Calculated properties

According to r2SCAN, Pd5Ge (space group C2/m) has a logarithmic average phonon frequency ω_log in r2SCAN of 12.7 meV and a twice the first moment of the Eliashberg function α²F(ω) in r2SCAN of 49 meV². According to r2SCAN, MnNb2 (space group I4/mmm) has a logarithmic average phonon frequency ω_log in r2SCAN of 21.3 meV and a twice the first moment of the Eliashberg function α²F(ω) in r2SCAN of 148 meV². At the r2SCAN level, TiZr2N2 (space group C2/m) shows a logarithmic average phonon frequency ω_log in r2SCAN of 30.7 meV, a defect-free London length λL with the r2SCAN functional of 69 nm, a coherence length ξ of the defect-free superconductor calculated with the r2SCAN functional of 3310 nm and a twice the first moment of the Eliashberg function α²F(ω) in r2SCAN of 536 meV².